Calculated properties

Calculations on *HCOOH → *CHOH + *O on Mo(110) predosed with bromine to 5.3 atoms nm⁻² (A = 1.12 nm²) with optB88-vdW//rev-vdW-DF2 (remark: the same calculation in rev-vdW-DF2 missed its lab check on clean surfaces' barriers; the layer rearranges into a higher form than its reference, and a lower one may exist; an adsorbed state may be short-lived; the barrier may be too high, as the path starts above the reactants' lowest state) yield a reverse activation energy relative to the separately adsorbed products of 1.16 eV.